| compound | system | functional | remark | intrinsic Ec from the steepest slope of the path (forward) [MV/cm] | intrinsic coercive field from the maximum slope of the switching path, backward [MV/cm] |
|---|---|---|---|---|---|
| ZrO2:(La,Ta) in the polar Pca2₁ phase, on 6.25% and 6.25% of cation sites respectively | unstressed, one Zr28La2Ta2O64 SQS, uniform polarization inversion, SA-type oxygen displacement across the cation planes, Pbcm structure on the path | r2SCAN+rVV10 | this method missed its lab check; real films switch at far lower fields | 13.5 | 13.3 |
| polar Pca2₁ phase of Hf0.5Zr0.5O2 with 3.12 cat.% Ca and compensating vacancies on 1.56% of O sites | (111) thin film, in-plane biaxial strain +2%, one Zr16Hf15CaO63 quasirandom supercell, homogeneous ferroelectric switching with the path passing through the tetragonal polymorph | LDA | the same calculation in r2SCAN+rVV10 missed its lab check; the tetragonal structure is no minimum here, so the path may pass by others; real films switch at far lower fields | 7.8 | 4.9 |
| polar Pca2₁ phase of HfO2 with 3.12 cat.% Ba and compensating vacancies on 1.56% of O sites | (001) thin film, in-plane biaxial strain -3%, one Hf31BaO63 quasirandom supercell, homogeneous ferroelectric switching with the path passing through the tetragonal polymorph | LDA | the same calculation in r2SCAN+rVV10 missed its lab check; real films switch at far lower fields | 18.3 | 9.6 |
| polar Pca2₁ phase of Hf0.5Zr0.5O2 with 6.25 cat.% Al and compensating vacancies on 1.56% of O sites | unstressed, one Hf15Zr15Al2O63 SQS, uniform polarization inversion, SA-type oxygen displacement across the cation planes, Pbcm structure on the path | r2SCAN+rVV10 | this method missed its lab check; real films switch at far lower fields | 17.6 | 14.8 |